Relaxed structures from a DFT study of the etch step (*N)2SiF2 + HCl(g) + NH3(g) → (*N)SiClF2 + *NH + NH3(g) (HCl breaking the Si-N back bond, with NH3 as the proton's relay; once the site has reacted with 1 HF; the site also has a dative bond to *NH2) on β-Si3N4(0001) with 6.0 NH2 and 6.0 NH per nm²

They can include metastable forms, forms that only their symmetry keeps from distorting, and reference structures, such as a clean host or a free molecule. Many lattices were held, and may come from another functional. Learned potentials proposed many of the starting structures, and made any amorphous part.

A slab (1 Cl, 2 F, 48 H, 69 N and 45 Si atoms), relaxed in r2SCAN+rVV10 with the first 60 atoms held:
165
Lattice="13.1581 0 0 -6.5791 11.3953 0 0 0 25" pbc="T T F"
H 10.907 0.976 6
H 6.859 1.361 6
H 1.971 1.461 6
H 4.328 4.775 6
H 0.28 5.159 6
H 8.55 5.26 6
H -2.251 8.573 6
H 6.859 8.958 6
H 1.971 9.058 6
H 4.546 1.866 6.36
H -0.657 2.727 6.36
H 9.269 3.005 6.359
H -2.033 5.664 6.36
H 5.922 6.525 6.36
H 2.689 6.803 6.359
H 4.546 9.463 6.36
H -0.657 10.323 6.36
H -3.89 10.602 6.359
N 8.772 0 7.197
Si 10.487 0.212 7.197
Si 7.731 1.379 7.197
Si 1.52 2.207 7.197
N -0.203 2.392 7.197
N 4.609 2.426 7.197
N 8.752 2.779 7.197
N 2.193 3.798 7.197
Si 3.908 4.011 7.197
Si 1.152 5.177 7.197
Si 8.099 6.006 7.197
N -1.97 6.225 7.197
N 6.376 6.191 7.197
N 2.173 6.577 7.197
N -4.386 7.597 7.197
Si -2.672 7.809 7.197
Si 7.731 8.975 7.197
Si 1.52 9.804 7.197
N -0.203 9.989 7.197
N 4.609 10.023 7.197
N -4.406 10.375 7.197
N 4.386 0 8.649
N 10.985 1.02 8.649
N 1.97 1.372 8.649
N 6.783 1.406 8.649
Si 5.059 1.591 8.649
Si -1.152 2.42 8.649
Si 9.251 3.586 8.649
N -2.193 3.799 8.649
N 4.406 4.818 8.649
N 0.203 5.205 8.649
N 8.549 5.171 8.649
Si -1.52 5.389 8.649
Si 5.427 6.218 8.649
Si 2.672 7.384 8.649
N 4.386 7.597 8.649
N -2.173 8.617 8.649
N 1.97 8.969 8.649
N 6.782 9.003 8.649
Si 5.059 9.188 8.649
Si -1.152 10.017 8.649
Si -3.908 11.183 8.649
Si 10.494 0.191 10.092
Si 7.746 1.372 10.092
Si 1.513 2.189 10.141
N -0.217 2.398 10.086
N 4.624 2.421 10.093
N 8.767 2.78 10.096
N 2.194 3.783 10.13
Si 3.909 4.002 10.099
Si 1.164 5.172 10.097
Si 8.084 6.015 10.1
N -1.949 6.22 10.096
N 6.359 6.192 10.093
N 2.171 6.585 10.092
N -4.386 7.602 10.119
Si -2.667 7.804 10.102
Si 7.74 8.996 10.103
Si 1.501 9.796 10.102
N -0.221 9.992 10.095
N 4.62 10.009 10.096
N -4.399 10.4 10.101
N 2.202 11.382 10.119
N 6.815 1.369 11.538
Si 5.104 1.602 11.546
Si -1.201 2.427 11.486
Si 9.236 3.612 11.545
N 4.372 4.836 11.537
N -2.171 8.608 11.55
N 6.787 9.013 11.549
N 10.988 1.005 11.553
N 1.901 1.367 11.624
N -2.2 3.815 11.629
N 0.225 5.161 11.559
N 8.534 5.181 11.553
Si -1.493 5.399 11.555
Si 5.409 6.211 11.551
Si 2.659 7.387 11.557
N 1.941 8.96 11.555
Si 5.074 9.18 11.557
Si -1.175 10.019 11.554
Si -3.924 11.209 11.581
N 4.383 0.023 11.654
N 4.377 7.6 11.652
N -0.202 2.421 12.938
N 4.771 2.569 12.91
N 8.747 2.726 12.923
N 6.409 6.193 12.934
N -1.995 6.264 12.939
N 2.163 6.501 12.94
N -0.172 10.006 12.939
N 4.55 10.045 12.943
N -4.422 10.299 12.944
Si 10.443 0.207 12.997
Si 7.719 1.365 13.013
Si 3.928 4.042 13.012
Si 1.178 5.112 13.015
Si 8.105 6.011 13.019
Si -2.683 7.834 13.019
Si 7.71 8.935 13.019
Si 1.516 9.794 13.011
N 8.775 7.586 13.13
N 2.172 11.387 13.145
Si 1.636 2.114 13.246
N 2.224 3.741 13.194
H -0.386 3.294 13.47
H -0.694 1.743 13.575
H -2.371 5.63 13.642
H 2.924 6.464 13.623
H 6.087 6.885 13.616
H 4.084 9.403 13.59
H -3.631 10.196 13.583
H 4.552 1.951 13.681
H -0.54 10.633 13.651
H 9.067 3.17 13.776
F 2.889 1.212 13.938
N 11.105 0.987 14.406
N 0.136 4.971 14.384
N 4.298 4.954 14.43
N -2.281 8.734 14.428
N 6.708 8.809 14.404
N 2.102 8.979 14.416
N 6.788 1.327 14.47
N 8.621 5.201 14.471
H 5.959 9.467 14.548
H 5.255 5.212 14.622
H -0.51 5.718 14.593
H 1.795 8.027 14.564
H -1.3 8.878 14.624
H 6.254 2.147 14.721
H 10.603 1.76 14.824
F 1 1.918 14.836
H 7.985 4.492 14.819
H 11.404 0.35 15.133
H 0.551 4.571 15.214
H 8.775 5.876 15.22
H -4.063 11.31 15.224
H 7.289 0.959 15.268
H 3.795 4.689 15.265
H -2.796 8.444 15.263
H 7.166 8.503 15.263
H 2.063 9.515 15.273
H -5.489 11.335 15.99
N -4.522 11.037 16.103
H -4.457 9.975 16.334
H 2.469 0.176 16.863
Cl -4.394 8.169 16.919

A slab (1 Cl, 2 F, 48 H, 69 N and 45 Si atoms), relaxed in r2SCAN+rVV10 with the first 60 atoms held:
165
Lattice="13.1581 0 0 -6.5791 11.3953 0 0 0 25" pbc="T T F"
H 10.907 0.976 6
H 6.859 1.361 6
H 1.971 1.461 6
H 4.328 4.775 6
H 0.28 5.159 6
H 8.55 5.26 6
H -2.251 8.573 6
H 6.859 8.958 6
H 1.971 9.058 6
H 4.546 1.866 6.36
H -0.657 2.727 6.36
H 9.269 3.005 6.359
H -2.033 5.664 6.36
H 5.922 6.525 6.36
H 2.689 6.803 6.359
H 4.546 9.463 6.36
H -0.657 10.323 6.36
H -3.89 10.602 6.359
N 8.772 0 7.197
Si 10.487 0.212 7.197
Si 7.731 1.379 7.197
Si 1.52 2.207 7.197
N -0.203 2.392 7.197
N 4.609 2.426 7.197
N 8.752 2.779 7.197
N 2.193 3.798 7.197
Si 3.908 4.011 7.197
Si 1.152 5.177 7.197
Si 8.099 6.006 7.197
N -1.97 6.225 7.197
N 6.376 6.191 7.197
N 2.173 6.577 7.197
N -4.386 7.597 7.197
Si -2.672 7.809 7.197
Si 7.731 8.975 7.197
Si 1.52 9.804 7.197
N -0.203 9.989 7.197
N 4.609 10.023 7.197
N -4.406 10.375 7.197
N 4.386 0 8.649
N 10.985 1.02 8.649
N 1.97 1.372 8.649
N 6.783 1.406 8.649
Si 5.059 1.591 8.649
Si -1.152 2.42 8.649
Si 9.251 3.586 8.649
N -2.193 3.799 8.649
N 4.406 4.818 8.649
N 0.203 5.205 8.649
N 8.549 5.171 8.649
Si -1.52 5.389 8.649
Si 5.427 6.218 8.649
Si 2.672 7.384 8.649
N 4.386 7.597 8.649
N -2.173 8.617 8.649
N 1.97 8.969 8.649
N 6.782 9.003 8.649
Si 5.059 9.188 8.649
Si -1.152 10.017 8.649
Si -3.908 11.183 8.649
Si 10.492 0.191 10.091
Si 7.743 1.374 10.093
Si 1.515 2.193 10.139
N -0.216 2.394 10.086
N 4.626 2.425 10.096
N 8.765 2.781 10.099
N 2.193 3.786 10.108
Si 3.904 4.004 10.089
Si 1.162 5.168 10.092
Si 8.089 6.011 10.104
N -1.95 6.221 10.092
N 6.363 6.192 10.092
N 2.172 6.584 10.095
N -4.382 7.599 10.119
Si -2.664 7.805 10.105
Si 7.743 8.99 10.101
Si 1.499 9.802 10.098
N -0.225 9.989 10.099
N 4.625 10.011 10.099
N -4.401 10.401 10.11
N 2.202 11.385 10.108
N 6.812 1.354 11.536
Si -1.2 2.42 11.487
N 4.355 4.858 11.515
N 0.22 5.146 11.546
Si -1.495 5.39 11.544
Si 5.414 6.216 11.546
Si 2.664 7.397 11.547
N 6.793 8.984 11.547
N 10.991 1 11.553
N 1.915 1.391 11.622
Si 5.105 1.611 11.554
Si 9.23 3.604 11.558
N 10.957 3.807 11.629
N 8.538 5.181 11.558
N -2.179 8.611 11.559
N 1.951 8.972 11.551
Si 5.085 9.182 11.556
Si -1.185 10.024 11.558
Si -3.93 11.225 11.585
N 4.379 0.032 11.664
N 4.38 7.607 11.656
N -0.202 2.409 12.948
N 4.781 2.603 12.91
N 8.737 2.72 12.936
N 6.412 6.18 12.931
N -1.989 6.263 12.92
N 2.121 6.535 12.923
N -0.18 10.006 12.948
N -4.478 10.325 12.936
Si 10.453 0.207 13.002
Si 7.718 1.356 13.017
Si 3.914 4.06 12.979
Si 1.164 5.133 13.007
Si 8.106 5.996 13.033
Si -2.686 7.825 13.03
Si 7.713 8.931 13.018
Si 1.512 9.802 13
N 4.586 10.054 12.95
N 2.216 3.775 13.127
N 8.772 7.583 13.147
N 2.186 11.377 13.114
Si 1.638 2.154 13.246
H -0.395 3.285 13.467
H -0.707 1.743 13.592
H 4.218 9.401 13.639
H -0.507 10.704 13.618
H 4.743 2.014 13.732
H -2.3 5.63 13.652
H 6.052 6.795 13.658
H 8.934 3.241 13.789
H 2.477 6.949 13.775
H -3.983 10.593 13.776
F 2.854 1.231 13.947
N 11.087 1.001 14.411
N 0.164 5.016 14.399
N 6.732 8.825 14.437
N 6.771 1.251 14.455
N 4.318 4.8 14.505
N 8.611 5.169 14.468
N -2.203 8.526 14.519
N 2.026 8.98 14.452
H -0.483 5.75 14.646
H -1.315 9.003 14.565
H 3.942 5.724 14.675
H 6.136 9.606 14.668
H 10.545 1.738 14.844
H 5.303 4.798 14.764
H 1.382 8.278 14.799
F 1.059 2.141 14.873
H 6.509 2.129 14.91
H 7.927 4.596 14.968
H 11.502 0.415 15.122
H -2.896 8.968 15.102
H 7.272 0.729 15.167
H 0.523 4.503 15.192
H 9.022 5.794 15.153
H 2.226 9.627 15.206
H 7.202 8.462 15.255
H 3.719 3.71 15.604
H 3.276 2.059 15.753
N 3.633 2.858 16.282
H 4.631 2.766 16.604
Cl 6.554 3.577 16.662
H 3.016 3.053 17.062

A slab (1 Cl, 2 F, 48 H, 69 N and 45 Si atoms), relaxed in r2SCAN+rVV10 with the first 60 atoms held:
165
Lattice="13.1581 0 0 -6.5791 11.3953 0 0 0 25" pbc="T T F"
H 10.907 0.976 6
H 6.859 1.361 6
H 1.971 1.461 6
H 4.328 4.775 6
H 0.28 5.159 6
H 8.55 5.26 6
H -2.251 8.573 6
H 6.859 8.958 6
H 1.971 9.058 6
H 4.546 1.866 6.36
H -0.657 2.727 6.36
H 9.269 3.005 6.359
H -2.033 5.664 6.36
H 5.922 6.525 6.36
H 2.689 6.803 6.359
H 4.546 9.463 6.36
H -0.657 10.323 6.36
H -3.89 10.602 6.359
N 8.772 0 7.197
Si 10.487 0.212 7.197
Si 7.731 1.379 7.197
Si 1.52 2.207 7.197
N -0.203 2.392 7.197
N 4.609 2.426 7.197
N 8.752 2.779 7.197
N 2.193 3.798 7.197
Si 3.908 4.011 7.197
Si 1.152 5.177 7.197
Si 8.099 6.006 7.197
N -1.97 6.225 7.197
N 6.376 6.191 7.197
N 2.173 6.577 7.197
N -4.386 7.597 7.197
Si -2.672 7.809 7.197
Si 7.731 8.975 7.197
Si 1.52 9.804 7.197
N -0.203 9.989 7.197
N 4.609 10.023 7.197
N -4.406 10.375 7.197
N 4.386 0 8.649
N 10.985 1.02 8.649
N 1.97 1.372 8.649
N 6.783 1.406 8.649
Si 5.059 1.591 8.649
Si -1.152 2.42 8.649
Si 9.251 3.586 8.649
N -2.193 3.799 8.649
N 4.406 4.818 8.649
N 0.203 5.205 8.649
N 8.549 5.171 8.649
Si -1.52 5.389 8.649
Si 5.427 6.218 8.649
Si 2.672 7.384 8.649
N 4.386 7.597 8.649
N -2.173 8.617 8.649
N 1.97 8.969 8.649
N 6.782 9.003 8.649
Si 5.059 9.188 8.649
Si -1.152 10.017 8.649
Si -3.908 11.183 8.649
Si 10.495 0.192 10.094
Si 7.75 1.371 10.09
Si 1.512 2.196 10.138
N -0.221 2.399 10.088
N 4.631 2.424 10.088
N 8.765 2.786 10.096
N 2.195 3.787 10.117
Si 3.911 4.003 10.106
Si 1.166 5.173 10.098
Si 8.08 6.01 10.102
N -1.95 6.214 10.1
N 6.358 6.195 10.1
N 2.168 6.589 10.097
N -4.385 7.598 10.132
Si -2.662 7.798 10.104
Si 7.745 8.992 10.09
Si 1.503 9.795 10.109
N -0.22 9.982 10.091
N 4.63 10.011 10.1
N -4.402 10.397 10.095
N 2.207 11.382 10.108
N 6.826 1.364 11.534
Si 5.117 1.598 11.533
Si -1.198 2.416 11.495
N 6.794 8.995 11.549
Si 5.069 9.166 11.549
Si -1.183 10.021 11.541
N 4.388 0.026 11.614
N 10.996 0.987 11.564
N 1.9 1.376 11.611
Si 9.232 3.609 11.55
N 10.956 3.807 11.638
N 4.377 4.822 11.552
N 0.232 5.161 11.562
N 8.526 5.185 11.565
Si -1.483 5.388 11.557
Si 5.392 6.205 11.552
Si 2.648 7.397 11.562
N 4.368 7.599 11.629
N -2.175 8.599 11.558
N 1.938 8.972 11.57
Si -3.911 11.235 11.553
N -0.199 2.409 12.945
N 4.777 2.536 12.899
N 8.739 2.714 12.921
N -1.999 6.25 12.94
N 6.405 6.255 12.93
N 2.167 6.507 12.944
Si 7.791 8.936 12.946
N -0.203 10.011 12.927
N -4.382 10.292 12.89
Si 10.445 0.182 13.008
Si 7.721 1.34 13.019
Si 3.942 4.005 13.044
Si 1.197 5.11 13.019
Si 8.083 6 13.03
Si -2.661 7.826 13.031
Si 1.479 9.789 13.049
N 4.58 10.021 12.962
N 2.182 11.366 13.125
N 2.231 3.744 13.163
N 8.783 7.571 13.205
Si 1.652 2.119 13.257
H -0.377 3.281 13.481
H -0.676 1.725 13.586
H -2.368 5.615 13.644
H -0.57 10.629 13.647
H 4.566 1.926 13.678
H 2.774 6.71 13.738
H 4.266 9.354 13.675
H -3.73 10.388 13.66
H 9.19 3.042 13.764
H 5.905 6.591 13.755
F 2.866 1.181 13.905
H 6.163 9.977 14.17
N 11.119 0.947 14.419
N 0.16 4.967 14.391
N 6.812 1.279 14.474
N 4.448 4.62 14.55
N 8.57 5.155 14.469
N -2.234 8.695 14.462
N 6.858 9.271 14.454
H -0.474 5.721 14.613
H 1.316 8.103 14.627
H -1.251 8.871 14.627
N 1.73 9.025 14.552
H 8.02 4.338 14.707
H 5.44 4.785 14.652
H 10.632 1.731 14.834
F 1.024 1.973 14.843
H 6.227 2.038 14.788
H 6.266 8.534 14.906
H 3.968 5.365 15.039
H 2.637 8.977 15.01
H 11.373 0.307 15.163
H 7.225 0.759 15.236
H 0.591 4.566 15.215
H 7.506 9.729 15.165
H 8.588 5.774 15.273
H -2.68 8.33 15.296
Cl 4.537 7.69 15.543
H 1.785 0.337 15.805
H -3.612 10.63 15.979
N -4.601 10.79 16.151
H -4.731 10.8 17.157

A slab (1 Cl, 2 F, 48 H, 69 N and 45 Si atoms), relaxed in r2SCAN+rVV10 with the first 60 atoms held:
165
Lattice="13.1581 0 0 -6.5791 11.3953 0 0 0 25" pbc="T T F"
H 10.907 0.976 6
H 6.859 1.361 6
H 1.971 1.461 6
H 4.328 4.775 6
H 0.28 5.159 6
H 8.55 5.26 6
H -2.251 8.573 6
H 6.859 8.958 6
H 1.971 9.058 6
H 4.546 1.866 6.36
H -0.657 2.727 6.36
H 9.269 3.005 6.359
H -2.033 5.664 6.36
H 5.922 6.525 6.36
H 2.689 6.803 6.359
H 4.546 9.463 6.36
H -0.657 10.323 6.36
H -3.89 10.602 6.359
N 8.772 0 7.197
Si 10.487 0.212 7.197
Si 7.731 1.379 7.197
Si 1.52 2.207 7.197
N -0.203 2.392 7.197
N 4.609 2.426 7.197
N 8.752 2.779 7.197
N 2.193 3.798 7.197
Si 3.908 4.011 7.197
Si 1.152 5.177 7.197
Si 8.099 6.006 7.197
N -1.97 6.225 7.197
N 6.376 6.191 7.197
N 2.173 6.577 7.197
N -4.386 7.597 7.197
Si -2.672 7.809 7.197
Si 7.731 8.975 7.197
Si 1.52 9.804 7.197
N -0.203 9.989 7.197
N 4.609 10.023 7.197
N -4.406 10.375 7.197
N 4.386 0 8.649
N 10.985 1.02 8.649
N 1.97 1.372 8.649
N 6.783 1.406 8.649
Si 5.059 1.591 8.649
Si -1.152 2.42 8.649
Si 9.251 3.586 8.649
N -2.193 3.799 8.649
N 4.406 4.818 8.649
N 0.203 5.205 8.649
N 8.549 5.171 8.649
Si -1.52 5.389 8.649
Si 5.427 6.218 8.649
Si 2.672 7.384 8.649
N 4.386 7.597 8.649
N -2.173 8.617 8.649
N 1.97 8.969 8.649
N 6.782 9.003 8.649
Si 5.059 9.188 8.649
Si -1.152 10.017 8.649
Si -3.908 11.183 8.649
Si 10.495 0.192 10.094
Si 7.751 1.37 10.09
Si 1.512 2.196 10.138
N -0.221 2.399 10.088
N 4.63 2.424 10.087
N 8.765 2.786 10.096
N 2.195 3.787 10.117
Si 3.911 4.003 10.106
Si 1.165 5.173 10.097
Si 8.08 6.01 10.102
N -1.95 6.214 10.1
N 6.358 6.195 10.1
N 2.168 6.589 10.097
N -4.385 7.598 10.132
Si -2.662 7.798 10.103
Si 7.744 8.993 10.09
Si 1.503 9.795 10.109
N -0.22 9.982 10.091
N 4.631 10.011 10.101
N -4.403 10.397 10.095
N 2.207 11.382 10.107
N 6.826 1.364 11.534
Si 5.116 1.598 11.532
Si -1.198 2.416 11.495
Si 9.232 3.61 11.55
Si -1.183 10.02 11.541
N 4.387 0.025 11.613
N 10.996 0.987 11.564
N 1.899 1.376 11.611
N 10.956 3.807 11.638
N 4.377 4.822 11.552
N 0.232 5.16 11.562
N 8.527 5.186 11.565
Si -1.483 5.389 11.556
Si 5.392 6.205 11.553
Si 2.648 7.396 11.562
N 4.368 7.599 11.629
N -2.176 8.6 11.558
N 1.938 8.972 11.57
N 6.794 8.995 11.551
Si 5.069 9.166 11.55
Si -3.911 11.236 11.553
N -0.2 2.409 12.945
N 4.778 2.535 12.898
N 8.739 2.714 12.919
N -1.998 6.251 12.94
N 6.405 6.254 12.93
N 2.168 6.507 12.943
Si 7.791 8.937 12.948
N -0.205 10.01 12.927
N -4.383 10.294 12.892
Si 10.444 0.182 13.008
Si 7.721 1.341 13.017
Si 3.942 4.004 13.044
Si 1.198 5.11 13.019
Si 8.082 6 13.03
Si -2.661 7.826 13.031
Si 1.477 9.789 13.048
N 4.58 10.021 12.963
N 2.182 11.366 13.123
N 2.231 3.743 13.163
N 8.782 7.572 13.206
Si 1.651 2.118 13.258
H -0.378 3.281 13.482
H -0.676 1.725 13.586
H -2.365 5.615 13.644
H -0.569 10.632 13.645
H 4.566 1.924 13.676
H 2.773 6.711 13.739
H 4.268 9.354 13.676
H -3.727 10.387 13.66
H 9.19 3.043 13.763
H 5.903 6.591 13.755
F 2.869 1.183 13.905
H 6.172 9.988 14.18
N 11.117 0.946 14.419
N 0.16 4.968 14.391
N 6.813 1.279 14.473
N 8.57 5.154 14.467
N -2.237 8.693 14.466
N 6.861 9.275 14.461
N 4.448 4.614 14.552
H -0.471 5.723 14.613
H 1.312 8.105 14.625
H -1.255 8.874 14.633
N 1.726 9.027 14.553
H 8.02 4.337 14.705
H 5.44 4.78 14.652
H 10.632 1.733 14.832
F 1.024 1.968 14.842
H 6.227 2.038 14.785
H 6.265 8.539 14.907
H 3.968 5.361 15.038
H 2.635 8.974 15.007
H 11.364 0.306 15.164
H 7.237 0.77 15.237
H 0.592 4.568 15.215
H 7.514 9.723 15.171
H 8.596 5.769 15.273
H -2.679 8.32 15.297
Cl 4.527 7.682 15.518
H 1.845 0.32 15.793
H -3.574 10.587 15.951
N -4.553 10.776 16.149
H -4.649 10.812 17.159
